Q: What does sX-LDA give for Cs2PdH2 (I4/mmm)?
A: The volume per atom is 24.6 Å³/atom.

Task: estimate the HSE06 result for IrB (Cmcm).
Answer: N(E) within ~0.2 eV of EF 0.070 states/eV per atom and E − E(P4/nmm) -48.37 meV/atom

Q: What does r2SCAN give for Mg2ZnO3 (P42/mmc)?
A: The a-axis length is 5.569 Å, the c-axis lattice parameter is 5.590 Å, the mass density is 3.103 g/cm³ and the nearest-neighbor distance averaged over all atoms is 1.969 Å.

Task: estimate the rigid-ion Morse (force field) result for NiAs-type barium monoxide (P63/mmc) (+2% (10-10) biaxial strain).
Answer: volume per atom 21.3 Å³/atom